Simulation summary

| Crystal | Symmetry | Case | Theory | Remark | Result | expt. |
|---|---|---|---|---|---|---|
| ScNi4Zn | F-43m | +1.5% biaxial strain in the (001) plane, other dimensions held | r²SCAN | - | DOS within ~0.2 eV of EF 0.609 states/eV per atom; strain-induced change in total energy 6.369 meV/atom; average in-plane stress (σxx + σyy)/2 (tensile > 0) 5.241 GPa | - |
| SnSi3CGe3 | P3m1 | - | DFT-LDA | - | DOS within ~0.2 eV of EF 0.060 states/eV per atom | - |
| trigonal VPt₂S₆ | P3̄m1 | P = 2 GPa | DFT-LDA | - | DOS within ~0.2 eV of EF 0.293 states/eV per atom; spin polarization near EF 69.06 %; maximum local spin moment 1.215 μ_B | - |
| tetragonal In₃PAs₂ | P4/mmm | - | DFT-LDA | - | DOS within ~0.2 eV of EF 0.434 states/eV per atom | - |
| trigonal CoPt | P3̄m1 | +1% (0001) biaxial strain | MS0 | - | DOS within ~0.2 eV of EF 0.590 states/eV per atom; average band velocity magnitude at EF 5.639 10⁵ m/s; spin polarization near EF -37.15 %; maximum local spin moment 2.100 μ_B | unstrained CoPt (CuAuI type, P4/mmm): ordered moment = 1.6 μB (for Co, atomically ordered) |
| cubic PtTi₇ | Fm3̄m | - | LAK | doubtful: the average over energy may be far from the value at the Fermi level itself, and can even change the other way | DOS within ~0.2 eV of EF 1.506 states/eV per atom | - |
| hexagonal TaPtSi | P6̄2m | - | LAK | - | DOS within ~0.2 eV of EF 0.499 states/eV per atom | - |
| orthorhombic CrIr₃Rh₂ | Amm2 | - | optB88-vdW | - | DOS within ~0.2 eV of EF 1.033 states/eV per atom | - |
| orthorhombic Ca₂RuCoSn₄ | Amm2 | +1% (001) biaxial strain | HSE | - | DOS within ~0.2 eV of EF 0.411 states/eV per atom; strain-induced change in total energy 2.263 meV/atom; average in-plane stress (σxx + σyy)/2 (tensile > 0) 1.696 GPa | - |
| NiAs-type ScTe | P6₃/mmc | - | rev-vdW-DF2 | - | DOS within ~0.2 eV of EF 0.837 states/eV per atom; average band velocity magnitude at EF 2.906 10⁵ m/s | - |
| tetragonal FePdNi | I4mm | - | r²SCAN | - | DOS within ~0.2 eV of EF 0.693 states/eV per atom; average band velocity magnitude at EF 4.332 10⁵ m/s; spin polarization near EF -57.47 %; shear modulus (VRH average) 65.72 GPa; aggregate Young's modulus Y (VRH) 176.6 GPa; maximum local spin moment 3.187 μ_B | - |
| hexagonal NbAu₂ | P6/mmm | -4.5% (112̄0) biaxial strain | rev-vdW-DF2 | - | DOS within ~0.2 eV of EF 0.329 states/eV per atom; strain-induced change in total energy 96.23 meV/atom; average in-plane stress (σxx + σyy)/2 (tensile > 0) -22.29 GPa | - |